Simulation summary

hexagonal Ag<sub>6</sub>CSe (space group P-6m2) | PBE | lattice parameter a: 4.569 Å | lattice parameter c: 8.109 Å | theoretical density: 8.363 g/cm^3 | nearest-neighbor distance averaged over all atoms: 2.483 Å
monoclinic Ti<sub>2</sub>ZrPb<sub>3</sub>O<sub>9</sub> (space group Pm), uniaxial [001] strain of -1.6% | PBEsol | lattice parameter a: 5.832 Å | cell length b: 3.978 Å | lattice parameter c: 8.786 Å | theoretical density: 8.034 g/cm^3 | nearest-neighbor distance averaged over all atoms: 2.014 Å | shortest Ti–neighbor distance in the first coordination shell: 1.754 Å
Mn4Ir3RhSi4 (space group Pm) | PBE | lattice parameter a: 6.022 Å | cell length b: 3.849 Å | lattice parameter c: 7.241 Å | theoretical density: 10.01 g/cm^3 | nearest-neighbor distance averaged over all atoms: 2.441 Å | β angle of the conventional unit cell: 90.02 °
monoclinic Mo<sub>2</sub>W<sub>3</sub>HfN<sub>6</sub> (space group C2/m), under an applied pressure of 4 GPa | PBE | lattice parameter a: 14.88 Å | cell length b: 2.887 Å | lattice parameter c: 5.771 Å | theoretical density: 13.47 g/cm^3 | nearest-neighbor distance averaged over all atoms: 2.179 Å | shortest Mo–neighbor distance in the first coordination shell: 2.167 Å
LuRe2FeO8 (space group P2/c) | PBE+U | lattice parameter a: 5.264 Å | cell length b: 5.647 Å | lattice parameter c: 10.78 Å | β angle of the conventional unit cell: 115.4 °
MgLaScO4 (space group I4mm) | r2SCAN | lattice parameter a: 3.809 Å | lattice parameter c: 11.83 Å | theoretical density: 5.266 g/cm^3 | nearest-neighbor distance averaged over all atoms: 1.982 Å
SnSi4C5 (space group P3m1) | PBE | lattice parameter a: 3.192 Å | lattice parameter c: 13.15 Å | theoretical density: 4.165 g/cm^3 | nearest-neighbor distance averaged over all atoms: 1.911 Å
triclinic CoBi<sub>3</sub>O<sub>6</sub> (space group P1) | PBE+U | lattice parameter a: 5.903 Å | cell length b: 5.915 Å | lattice parameter c: 5.986 Å
ordered InGa<sub>0.5</sub>Al<sub>0.5</sub>O<sub>3</sub> (space group R3) | PBEsol | lattice parameter a: 5.232 Å | lattice parameter c: 13.75 Å | theoretical density: 6.454 g/cm^3 | nearest-neighbor distance averaged over all atoms: 1.976 Å | shortest Al–neighbor distance in the first coordination shell: 1.930 Å | d<sub>max</sub> from Al to its first coordination shell: 1.967 Å
trigonal ReMo<sub>2</sub>WS<sub>8</sub> (space group P3m1), -1% equibiaxial strain in (0001) | PBE+D3(BJ) | lattice parameter a: 3.117 Å | lattice parameter c: 24.15 Å | theoretical density: 6.686 g/cm^3 | nearest-neighbor distance averaged over all atoms: 2.397 Å | shortest Re–neighbor distance in the first coordination shell: 2.397 Å | d<sub>max</sub> from Re to its first coordination shell: 2.401 Å
cubic ScTlNa<sub>2</sub>Br<sub>6</sub> (space group Fm-3m), under an applied pressure of 8 GPa | PBEsol | lattice parameter a: 10.49 Å | theoretical density: 4.452 g/cm^3 | nearest-neighbor distance averaged over all atoms: 2.760 Å | avg. NN distance at the Na site (12 neighbors): 3.713 Å
hexagonal Co<sub>6</sub>HfGe<sub>6</sub> (space group P6/mmm), uniaxial [11-20] strain of +2% | PBEsol | lattice parameter a: 4.988 Å | lattice parameter c: 7.655 Å | theoretical density: 9.631 g/cm^3 | nearest-neighbor distance averaged over all atoms: 2.418 Å | shortest Ge–neighbor distance in the first coordination shell: 2.384 Å | d<sub>max</sub> from Ge to its first coordination shell: 2.631 Å
TaNbCo4 (space group P-6m2), no spin | PBE | lattice parameter a: 4.752 Å | lattice parameter c: 7.752 Å | theoretical density: 11.16 g/cm^3 | nearest-neighbor distance averaged over all atoms: 2.500 Å
cubic BiZrBaNaO<sub>6</sub> (space group F-43m) | PBE | lattice parameter a: 8.412 Å | theoretical density: 6.209 g/cm^3 | nearest-neighbor distance averaged over all atoms: 2.270 Å
Sr2Eu2Zn3Si5 (space group P-6m2) | PBE+U | lattice parameter a: 4.246 Å | lattice parameter c: 18.16 Å
NbHfSeSTe<sub>2</sub>, 2D sheet, uniaxially strained in-plane by +1.2%, normal to a shortest lattice vector | PBEsol | lattice parameter a: 7.155 Å | cell length b: 12.62 Å | nearest-neighbor distance averaged over all atoms: 2.627 Å | thickness t measured between outermost atomic centres: 3.832 Å | shortest Hf–neighbor distance in the first coordination shell: 2.520 Å | d<sub>max</sub> from Hf to its first coordination shell: 2.842 Å